First-principles data

DFT (PBEsol) gives Cu_{Al} (q = 0) in Heusler HfCu2Al in No. 225 (32-atom supercell, referenced to the pure elements) a defect formation energy of 0.7 eV.

r2SCAN meta-GGA predicts that Na2ThAs2 in P-3m1 (remark: doubtful) has a directional harmonic mean hole mass ⟨1/m_h*⟩⁻¹ of 0.999 mₑ.

DFT (PBEsol) predicts that the (010) surface of Ga4BNP4 in Cm (5.4 Å film) has an ionization potential of 5.4 eV.

r2SCAN+rVV10 predicts that Va_{V} (q = 0) in V2MoFe in No. 123 (32-atom supercell, referenced to the pure elements) has a defect formation energy of 3.6 eV.